Computed values

Ti2CuSn4 (P4/mbm)
functional: r2SCAN
theoretical band gap: 0.0 eV